Calculated properties

With DFT-r2SCAN, we obtain for a sheet of ZnCl2 (-0.75% biaxial strain in its plane) a valence band maximum below the vacuum level of 8.13 eV.
Calculations on Al₄N₂PAs (Pmm2) with N12-SX yield a calculated Eg^dir of 0.731 eV and a median optical excitation energy of 5.666 eV.
Calculations on Cd₃ZnTe₂Se₂ (Fmm2) (P1 ordering, 67% unlike pairs) with PET-OMAD-S (machine-learned potential) yield a V/N of 29.5 A^3/atom.
With DFT-r2SCAN, we obtain for Ag₂CdSnSe₃Te (Cm) (remark: doubtful: the gap is so narrow that the bands may be crossed or inverted) a calculated bandgap of 0.06 eV.
Calculations on In₂SSeTe (Pm) with HSE06+D3(BJ) yield a calculated Eg^dir of 0.989 eV and a harmonic mean of the directional hole effective masses of 0.451 m₀.
Calculations on Ba₂P₂O₇ (C2/m) with revTPSS (remark: doubtful: it includes the strain energy of another functional's geometry) yield an E_form of -2.70 eV atom⁻¹.
With revPBE0, we obtain for CdHg3S4 (Amm2) a calculated bandgap of 1.50 eV.
Calculations on Mg2HfGeO6 (R3) (+3.6% uniaxial strain along [0001], other dimensions held) with DFT-HSE06 yield a CBM effective mass of 0.44 m₀.
With DFT-PBEsol, we obtain for NiAgCuAl (Pmmm) an E_form of -0.18 eV atom⁻¹.
Calculations on GeSc₄Se₇ (P3̄m1) (uniaxial strain ε = +0.75% along [112̄0]) with r2SCAN+rVV10 yield a mean transverse normal strain of -0.176 %.
Calculations on TaPt₃ (Pm3̄m) ((110)-plane biaxial strain: +2%) with TM yield a D(E) averaged from about 0.2 eV below to about 0.2 eV above EF of 1.226 states/eV per atom, an average band velocity magnitude at EF of 2.504 10⁵ m/s, an elastic strain energy of 15.04 meV per atom and an average of the two in-plane principal stresses (tension taken as positive) of 7.977 GPa.
Calculations on Mg2C3 (Pnnm) with DFT-HSE06 yield a CBM effective mass of 0.44 m₀.
Calculations on SrMgNi₂Si₂ (P3̄m1) (at the lattice parameters of SrMgPt₂Si₂) with OFR2 yield a D(E) averaged from about 0.2 eV below to about 0.2 eV above EF of 0.484 states/eV per atom.
With DFT-PBEsol, we obtain for UNiP₂ (P4/nmm) a lowest ω_opt(Γ) (< 0 if imaginary) of 78.78 cm^-1.
With PET-OMAD-S (machine-learned potential), we obtain for kotulskite (PdTe) an E_form of -0.35 eV atom⁻¹. When PdTe (P63/mmc) is measured, the formation enthalpy is -39 kJ/mol (298 K).
With SCAN+rVV10, we obtain for La₂Si₂O₇ (P2₁) a calculated bandgap of 4.04 eV.